Formula, Space group, Functional, Result
LaNb2O6, C2/m, r²SCAN, CIE 1976 lightness 43; CIELAB a* 2; CIE b* 7; chroma (C*_ab) 7
KTl₂TaCl₈, "P1̄, #2", r2SCAN+rVV10, formation energy relative to the convex hull 58 meV per atom; atomisation energy per atom 3.63 eV per atom; ρ_calc 4.24 g cm⁻³; ΔH_f (incl. SOC) -1.563 eV per atom
YAg₅Zn₇, "Imm2, #44", r²SCAN, mean Bader effective charge Q_B of Y 1.71 e; mean Bader effective charge Q_B of Ag -0.41 e; mean Bader effective charge Q_B of Zn 0.05 e
C₆H₆N₆O₃, "P2₁/m, #11", r2SCAN+rVV10 shifted to the HSE06 gap, refractive index along the b axis at 589 nm 1.49; index of refraction for a-polarized light (589 nm) 1.93; refractive index at 589 nm normal to the ab plane 2.15
Rb₂TlPaTe₄, "P2/m, #10", r2SCAN+rVV10, closest Pa–Te contact distance 2.93 Å; closest Tl–Te contact distance 3.35 Å; closest Rb–Te contact distance 3.52 Å
CsMo₃Te₃, "P6₃/m, #176", r2SCAN+rVV10, modulus of elasticity in shear 18.3 GPa; elastic modulus 46.1 GPa; Poisson ratio 0.26; ρ_calc 6.53 g cm⁻³; bulk modulus 26.0 GPa; universal anisotropy 3.0
Nb₄GaGe, "P4/mcc, #124", r²SCAN, modulus of elasticity in shear 99.0 GPa; elastic modulus 252 GPa; Poisson ratio 0.27; ρ_calc 8.35 g cm⁻³; bulk modulus 184 GPa; universal anisotropy 0.34
ScGa2Cl5, C2/c, r2SCAN + spin-orbit coupling, magnitude of the valence-band spin splitting 0.00 meV; valence-band spin-splitting strength α_v 0.00 eV Å; CB spin splitting 0.00 meV; CB spin-splitting coefficient α 0.00 eV Å
Li₂PbMg₃O₆, "C2/m, #12", r²SCAN, modulus of elasticity in shear 92.1 GPa; elastic modulus 223 GPa; Poisson ratio 0.21; ρ_calc 5.44 g cm⁻³; bulk modulus 129 GPa; universal anisotropy 0.27
C₈H₅BrN₂S, "P1̄, #2", r2SCAN+rVV10, principal component of the electric field gradient at the sulfur site 15.4 ×10²¹ V/m²; (V_xx − V_yy)/V_zz at the S site 0.52; magnitude of e²qQ/h at the S site 25.9 MHz; highest NQR transition frequency for S 13.5 MHz; principal component of the electric field gradient at the bromine site 83.5 ×10²¹ V/m²; (V_xx − V_yy)/V_zz at the Br site 0.04
C6H8K2O8, P21/c, r2SCAN+rVV10, energy offset between the first and second valence bands 0.00 eV
Hf₂ZrNi₉, "P4/mmm, #123", r²SCAN, calculated E_g^SOC 0.00 eV
alpha-Zr, -, r²SCAN, shortest Zr–Zr bond length 3.19 Å
Y₄Rh₃Ir, "P4/mmm, #123", r²SCAN, average QTAIM atomic volume of Y 14.3 Å³; average QTAIM atomic volume of Rh 24.9 Å³; average QTAIM atomic volume of Ir 27.7 Å³
BaCu8As4, I4/m, r²SCAN, absorption cross section per unit volume of a small sphere in water from 400 to 700 nm 14 μm²/μm³; absorption cross section per unit volume of a small sphere in water from 700 to 1350 nm 7.3 μm²/μm³
ZrTi₂Cu₂Zn₂, "C2/m, #12", r²SCAN, shortest Cu–Cu bond length 2.40 Å; closest Cu–Zn contact distance 2.54 Å; closest Ti–Cu contact distance 2.55 Å; closest Zr–Cu contact distance 2.68 Å